Crystal  Space group  Method  Mass density [g/cm^3]  Energy relative to the most stable decomposition products [meV/atom]
Sr2NiMoO6  I4/m  r²SCAN+U  5.80  -21